Simulation summary

formula & symmetry & system & functional & result \\
\hline
zinc tantalum sulfide (ZnTa$_{3}$S$_{6}$) & P6$_{3}$/mcm & - & GGA-PBEsol & modulus of elasticity in shear 48 GPa; Young modulus 120 GPa \\
N$_{3}$O$_{6}$Sc$_{7}$ & P$\bar{3}$1m & - & r²SCAN & bulk modulus B$_{0}$ 147 GPa \\
BaSi5BO2N7 & P1 & - & r²SCAN & bulk modulus B$_{0}$ 183 GPa \\
hafnium tin oxide (HfSn$_{3}$O$_{8}$) & Pmma & - & r²SCAN & calculated band-gap energy 1.9 eV \\
cesium sodium tantalum telluride (Cs$_{2}$NaTaTe$_{4}$) & C2/c & - & r²SCAN+rVV10 & Wulff-shape surface energy Σγ_hkl A$_{hkl}$/ΣA_hkl 0.19 J m⁻²; fraction of the Wulff shape covered by the predominant {hkl} family 27 %; equilibrium crystal shape (ECS) flatness 1.13; elongation of the Wulff shape 1.56; sphericity (Wulff construction) 0.88; formation energy at a particle size of 5 nm -0.867 eV/atom \\
CoZn intermetallic & Pmma & - & GGA-PBEsol & formation energy 0.0 eV/atom \\
SeSiTh & I4/mmm & - & r²SCAN & modulus of elasticity in shear 59 GPa; Young modulus 147 GPa \\
zircon-type ScPO4 & I41/amd & - & r²SCAN & formation energy -3.2 eV/atom \\
MgIn14TcO24 & P-1 & - & HSEsol & formation energy -1.8 eV/atom \\
In$_{22}$MgS$_{48}$Sc$_{8}$Tc & R3 & - & r²SCAN & formation energy -1.1 eV/atom \\
Cu$_{3}$Ge$_{2}$LiO$_{6}$ & C2/m & - & the study of doping limits (r²SCAN, against HSE06's band edges) & p-type dopability limit above the valence band edge -0.71 eV \\
ordered RhIn$_{0.5}$Ga$_{0.5}$ & Fm$\bar{3}$m & - & r²SCAN+rVV10 & formation energy -0.6 eV/atom \\
Zr$_{2}$W$_{3}$Re intermetallic & P6$_{3}$/mmc & (21$\bar{3}$0) surface plane & r²SCAN & E$_{vac}$ − E$_{F}$ 3.9 eV \\
yttrium bismuth oxide (YBiO) & P4/nmm & - & r²SCAN+rVV10 & calculated density 8.15 g/cm³; formation energy ΔE$_{cp}$ relative to the most competing phases 108 meV/atom; cohesive energy 5.63 eV/atom; DOS at the Fermi level 0.16 per eV per atom \\
ordered HfTe$_{0.5}$S$_{1.5}$ & P$\bar{3}$m1 & - & r²SCAN+rVV10 & V/N 25 Å3/atom \\
GeMoSi & P4/mmm & - & r²SCAN & V/N 14 Å3/atom \\
Re$_{2}$Al intermetallic & I4/mmm & - & r²SCAN & formation energy -0.3 eV/atom \\
terbium manganese silicide (TbMnSi) & P4/nmm & (001) surface plane & r²SCAN & E$_{vac}$ − E$_{F}$ 2.7 eV \\
dysprosium ruthenium boride (DyRuB$_{2}$) & Pnma & - & r²SCAN & modulus of elasticity in shear 116 GPa; Young modulus 290 GPa \\
Mg$_{3}$Rh$_{2}$Pd$_{2}$Pb intermetallic & P4/mmm & - & r²SCAN & magnetic moment per atom 0.0 μB per atom \\
F$_{4}$H$_{8}$In$_{3}$O$_{8}$Tl & P$\bar{1}$ & - & HSE06+D3 & magnetic moment per atom 0.0 μB per atom \\
As$_{3}$Be$_{2}$PSi$_{2}$ & C2 & - & r²SCAN & magnetic moment per atom 0.0 μB per atom \\
AgAlB$_{16}$Mg$_{6}$O$_{48}$Sn$_{8}$ & R$\bar{3}$ & - & r²SCAN & modulus of elasticity in shear 84 GPa; Young modulus 214 GPa \\
orthorhombic KMnO₄ & Pnma & (001) facet, no spin & r²SCAN+U & surface energy 0.2 J m⁻² \\